First-principles data

r2SCAN+D3(BJ) run on ordered PtSe1.8Te0.2 [Cm] finished: shortest bond length from Pt to its first coordination sphere = 2.510 angstrom, d_max from Pt to its first coordination shell = 2.650 angstrom
DFT (PBEsol) run on PtFe4Ni3 [C2] finished: shortest bond length from Pt to its first coordination sphere = 2.534 angstrom, d_max from Pt to its first coordination shell = 2.589 angstrom
DFT (r2SCAN) run on Zr4NiPt3Ge4 [Pm] finished: shortest bond length from Pt to its first coordination sphere = 2.507 angstrom, d_max from Pt to its first coordination shell = 3.189 angstrom
r2SCAN+D3(BJ) run on C2I4O2Pt2 [C2/c] finished: shortest bond length from Pt to its first coordination sphere = 1.845 angstrom, d_max from Pt to its first coordination shell = 1.845 angstrom
DFT (r2SCAN) run on PtIrGeSi [Pm] finished: shortest bond length from Pt to its first coordination sphere = 2.427 angstrom, d_max from Pt to its first coordination shell = 3.041 angstrom
DFT (r2SCAN) run on PtPd3Ge4 [Pm] finished: shortest bond length from Pt to its first coordination sphere = 2.484 angstrom, d_max from Pt to its first coordination shell = 3.010 angstrom
DFT (PBEsol) run on CrPtPdNi [P2/m] finished: shortest bond length from Pt to its first coordination sphere = 2.630 angstrom, d_max from Pt to its first coordination shell = 2.690 angstrom
DFT (r2SCAN) run on PdPt5 [C2/m] finished: shortest bond length from Pt to its first coordination sphere = 2.764 angstrom, d_max from Pt to its first coordination shell = 2.811 angstrom